LDA gives tetragonal PdPt3SiGe3 [I4mm] (remark: doubtful: it includes the strain energy of another functional's geometry) a ΔH_mix relative to Pd4SiGe3 (I4mm) and Pt4SiGe3 (I4mm) of -1.475 meV atom⁻¹.